Simulation summary

The (0001) surface plane of Co2Fe7 (P-3m1) (7.3 Å thick) was studied in vdW-DF2, where its work function equals 3.65 eV.
Within r2SCAN+rVV10, the (110) surface plane of AlMgNiRu (F-43m) (4.2 Å thick) is found to have a work function of 4.02 eV.
Within DFT (LDA), the (110) surface plane of AuNbRh (I4mm) (9.5 Å thick) is found to have a work function of 5.15 eV.
Within DFT-PBEsol, the (0001) surface plane of heazlewoodite-type trinickel diselenide (14.2 Å thick) is found to have a work function of 5.21 eV.
The (110) surface plane of Ag5Mg4Zr (P4/mmm) (4.5 Å thick) was studied in DFT-PBEsol, where its work function equals 3.74 eV.
The (100) surface plane of InSnSr2 (P2_1/m) (18.7 Å thick) was studied in r2SCAN+SOC, where its work function equals 3.03 eV.
Within DFT-PBEsol, the (0001) surface plane of D024 Pt3Zr (20.8 Å thick) is found to have a work function of 5.06 eV.
The (110) surface plane of Au2CuSn4 (C2/m) (11.6 Å thick) was studied in DFT-r2SCAN, where its work function equals 4.30 eV.
The (110) surface plane of AgScZn2 (Fm-3m) (4.5 Å thick) was studied in DFT-HSE06, where its work function equals 3.94 eV.
Within MS-B86bl, the (010) surface of YSc2PtGa3Ge2 (Amm2) (17.8 Å film) is found to have a work function of 3.19 eV.
A (110) film of Pt8Pd (about 12 Å thick ({100} on the underlying cubic axes)) was studied in DFT-r2SCAN, where its work function equals 5.75 eV.
Within HSE12s, the (11-20) surface of CoCuSn2 (P-6m2) (6.0 Å film) (remark: doubtful) is found to have a work function of 4.31 eV.
The (110) surface plane of Nb2Sn3 (Cmce) (11.2 Å thick) was studied in rev-vdW-DF2, where its work function equals 4.52 eV.
Within DFT-HSE06, a (110) thin film of Co2NiRu2Si10 (~9 Å thick, indexed on the ordered crystal's axes, outermost Co replaced by V) (remark: doubtful: this k-mesh is coarse for a metal) is found to have a work function of 4.08 eV.
Within DFT-HSE06, the (001) surface plane of Al5Fe (Pmma) (6.9 Å thick) is found to have a work function of 4.32 eV.
Within DFT (LDA), the (110) surface plane of MoSnTi (I4/mmm) (8.9 Å thick) is found to have a work function of 4.75 eV.